DFT results

Formula & Space group & Case & Functional & Remark & Segregation energy to the dislocation with E$_{F}$ at VBM + 0.48 eV, sign chosen so that positive means attraction [eV] & Segregation energy to the dislocation with E$_{F}$ at VBM + 2.4 eV, sign chosen so that positive means attraction [eV] \\
\hline
hexagonal SiC & P6$_{3}$mc & As_Si at the Si core of the basal-plane 90° Shockley partial dislocation, 4H polytype, Burgers vector 1/3⟨1-100⟩, line along ⟨11-20⟩, glide plane (0001), core structure: glide set, with the double-period reconstruction, one defect per 12.3 Å of line & DFT-r2SCAN & this method missed its lab check in Si & 0.95 & 1.12 \\